When a Si dopant on a Ga site (Si_Ga) in Ga1 S5 Sc1 Sr2 [#36] (at the defect's most favorable μ limit) is calculated with r2SCAN with HSE06 band edges, the defect formation energy at mid-gap is 0.09 eV. When Sr vacancy in perovskite SrHfS3 [Pnma] (in the growth that favours it most) is calculated with r2SCAN with HSE06 band edges (remark: further charges may be stable), the defect formation energy at mid-gap is 1.60 eV. When a Co dopant on an In site (Co_In) in indium vanadate-V (at the defect's most favorable μ limit) is calculated with r2SCAN with HSE06 band edges (remark: further charges may be stable), the defect formation energy at mid-gap is 0.96 eV. When interstitial O (O_i) in Cd1 Mg2 O3 [#164] (at the defect's most favorable μ limit) is calculated with r2SCAN with HSE06 band edges, the defect formation energy at mid-gap is 2.86 eV.